Computed values

Task: estimate the r²SCAN result for the (100) face of tetragonal Na4MgTe2Cl2 in I4/mmm (5.9 Å thin film).
Answer: ionization energy 4.93 eV

Q: What does GGA-PBEsol give for the (11-20) face of rhombohedral cesium hexafluoroniobate in R-3 (12.0 Å thin film)?
A: The ionization energy is 9.46 eV.

Task: estimate the GGA-PBE result for a (001) film of MgS (about 10 Å thick, with Sn for the outermost Mg).
Answer: ionization energy 4.24 eV

Task: estimate the SCAN result for the (001) face of alpha-cristobalite germanium dioxide in P4_12_12 (7.3 Å thin film).
Answer: ionization energy 8.46 eV